Calculated properties

| compound | symmetry | case | theory | remark | result |
|---|---|---|---|---|---|
| Co | Fm-3m, No. 225 | interstitial Ar atom, ferromagnetic, under 1 bar of Ar, if no compound forms | RPBE | not checked against measurements; the small cell strains the interstitial, raising its energy | log₁₀ solubility of Ar (Ar/host atomic ratio) at 100 °C -152.0; log₁₀ solubility of Ar (Ar/host atomic ratio) at 400 °C -86.6; log₁₀ solubility of Ar (Ar/host atomic ratio) at 800 °C -56.2 |
| cluster of 2 Pd atoms on α-cristobalite SiO2(101) with 4.9 surface F per nm² | - | lowest form found, unreacted with the surface | r²SCAN+rVV10 | this method missed its lab check; an atom lies within the surface | average adatom–adatom binding energy per atom of the cluster, isolated-adatom reference (positive = attractive) 0.34 eV; detachment energy of one atom to an isolated adatom 0.69 eV |
| hexacoordinate site on the (100) face of ScF3 | - | ligand transfer F* + Al(CH3)3 → CH3* + AlF(CH3)2, which hands CH3 to a top Sc atom (originally bonded to 6 F), 1.62 nm² cell | rev-vdW-DF2//r²SCAN+rVV10 | not checked against measurements | E_ads before reaction (negative = bound) -1.52 eV; ΔEr from isolated reactants to desorbed products 0.53 eV; reaction energy before product desorption, relative to the separated reactants -1.53 eV; desorption energy of the gaseous reaction product 2.06 eV |
| hydroxylated bixbyite In2O3(111) substrate with 3.4 × 10¹⁴ bridging OH groups/cm² | - | Cl atom (bonded to 2 In of the surface) of reacted SiMe3Cl (split into C3H9Si (on O) and Cl (on In)), coverage 0.56 per nm² | PBEsol ΔSCF on r²SCAN+rVV10 geometries | its lab check passed, but had no case like this; other products may be lower | Cl 2p3/2 core-level binding energy (CLBE, from the surface's pre-adsorption vacuum level, aligned to one measured peak) 202.40 eV |